The initial uptake of (cyclopentadienyl)tris(dimethylamido)hafnium with no inhibitor on bare Cu(111) versus 4H-SiC(0001), with one OH on each top Si atom (precursor at 10 Pa) was studied in transition-state theory on rev-vdW-DF2//r2SCAN+rVV10 (no better than guessing on published processes) (remark: this method missed its lab check on sticking probabilities; first steps on ideal surfaces, not a film's selectivity; this approach missed its lab check on selectivity; uptake on Cu(111) may be too high; uptake on hydroxylated SiC may be too high), where its log₁₀ of the uptake selectivity ratio, Cu(111) over hydroxylated SiC, at 150 °C equals 1.4, its log₁₀ of the uptake selectivity ratio, Cu(111) over hydroxylated SiC, at 250 °C equals 1.4 and its log₁₀ of the uptake selectivity ratio, Cu(111) over hydroxylated SiC, at 350 °C equals 1.4.